First-principles data

Y3ScIn4 in P4/mmm, (110) face, 10.3 Å thick | AM05 (remark: doubtful: it includes the strain energy of another functional's geometry) | surface energy 1.07 J/m²